DFT results

Within r²SCAN, CaLaPt10 (space group Pmmm) is found to have a principal component of the electric field gradient at the calcium site of 3.33 ×10²¹ V/m², an asymmetry parameter of the electric field gradient at Ca of 0.00, a magnitude of e²qQ/h at the Ca site of 3.29 MHz, a position of the highest-frequency peak in the calcium NQR spectrum of 0.704 MHz, a principal component of the electric field gradient at the lanthanum site of 14.0 ×10²¹ V/m² and an asymmetry parameter of the electric field gradient at La of 0.05.

Within r2SCAN+rVV10, Ba4SiBr4 (space group C2/m) is found to have an average volume of barium atoms by Bader partitioning of 30.5 Å³, an average volume of silicon atoms by Bader partitioning of 52.4 Å³ and an average volume of bromine atoms by Bader partitioning of 40.5 Å³.

MgNb2O6 (space group C2/m) was studied in r²SCAN, where its Pugh's ratio B/G equals 2.30, its longitudinal wave velocity equals 6.33 km/s, its transverse wave speed c_T equals 3.32 km/s, its average sound velocity equals 3.72 km/s, its Debye temp. equals 478 K and its κ_min equals 1.3 W m-1 K-1.

Within HSE06, BiCl3 (space group Pnma) is found to have a theoretical smallest valence-to-conduction band separation at the same k-point of 4.46 eV, a theoretical E_g^SOC of 3.55 eV and a theoretical direct band gap with SOC of 3.67 eV.

Within r²SCAN, CaPt2Al2 (space group I4/mmm) is found to have a N_3d(E_F) of Ca in states/(eV·Ca atom) of 0.32, a N_5d(E_F) of Pt in states/(eV·Pt atom) of 0.20 and a N_3p(E_F) of Al in states/(eV·Al atom) of 0.37.

BaRh6Bi4 (space group P-6m2) was studied in r²SCAN, where its free-carrier plasma energy without interband screening equals 2.78 eV, its minimum unscreened plasma energy over polarizations equals 2.64 eV, its lowest plasmon energy equals 13.55 eV, its solar absorptance α_s (opaque) equals 45 %, its light transmittance τ_v of a 10 nm layer equals 23 % and its bandwidth of hyperbolic dispersion equals 0.00 eV.

Within r²SCAN, ZrTi2Nb2 (space group P2/c) is found to have a N(E_F) of 1.28 per eV per atom.

Within r2SCAN+rVV10, C9H9N3O6RbS2V (space group P-1) is found to have a mean atoms-in-molecules (AIM) charge on Rb of 0.89 e, a mean atoms-in-molecules (AIM) charge on V of 2.13 e, a mean atoms-in-molecules (AIM) charge on C of 0.21 e, a mean atoms-in-molecules (AIM) charge on O of -0.89 e, a mean atoms-in-molecules (AIM) charge on N of -0.46 e and a mean atoms-in-molecules (AIM) charge on H of 0.21 e.

Within r²SCAN, Ca(BF4)2 (space group C2/m) is found to have a Pugh's ratio B/G of 1.05, a longitudinal wave velocity of 3.35 km/s, a transverse wave speed c_T of 2.17 km/s, an average sound velocity of 2.38 km/s, a Debye temp. of 303 K and a κ_min of 0.78 W m-1 K-1.

Within r²SCAN, SrAg3In4 (space group P4/mmm) is found to have a principal component of the electric field gradient at the strontium site of 3.88 ×10²¹ V/m², an asymmetry parameter of the electric field gradient at Sr of 0.00, a magnitude of e²qQ/h at the Sr site of 28.6 MHz, a position of the highest-frequency peak in the strontium NQR spectrum of 4.77 MHz, a principal component of the electric field gradient at the indium site of 3.06 ×10²¹ V/m² and an asymmetry parameter of the electric field gradient at In of 0.89.

InBr2Cl (space group Cm) was studied in r2SCAN+rVV10, where its shortest In–Cl bond length equals 2.55 Å and its shortest In–Br bond length equals 2.67 Å.

La2Pd6BSb (space group R-3m) was studied in r²SCAN, where its mean atoms-in-molecules (AIM) charge on La equals 1.62 e, its mean atoms-in-molecules (AIM) charge on Pd equals -0.53 e, its mean atoms-in-molecules (AIM) charge on B equals 0.21 e and its mean atoms-in-molecules (AIM) charge on Sb equals -0.31 e.